{"formula": "Ta4Pt2CoNiCu4Al4", "sg": "I-42m", "xc": "DFT (r2SCAN)", "average DOS within approximately ±0.4 eV of the Fermi level [states/eV per atom]": 0.378, "excess enthalpy over a mechanical mixture of P-4m2 Ta2PtNiCu2Al2 and P-4m2 Ta2PtCoCu2Al2 [meV atom⁻¹]": -0.296}
{"formula": "YbAl2Si2", "sg": "P-3m1", "xc": "HISS", "average DOS within approximately ±0.4 eV of the Fermi level [states/eV per atom]": 0.108}
{"formula": "TaCo2Ni", "sg": "P4/mmm", "case": "v_{Co}⁰ defect, periodic cell with 32 atoms", "xc": "DFT (PBEsol)", "average DOS within approximately ±0.4 eV of the Fermi level [states/eV per atom]": 0.737, "spin polarization near the Fermi level [%]": -27.34, "total magnetization of the cell [μB]": 4.818, "maximum site-projected spin moment [μB]": 0.458}
{"formula": "RuNiGe4", "sg": "I4/mcm", "case": "Ga substituting for Ge, 3.12% Ga", "xc": "HSEsol", "average DOS within approximately ±0.4 eV of the Fermi level [states/eV per atom]": 0.316}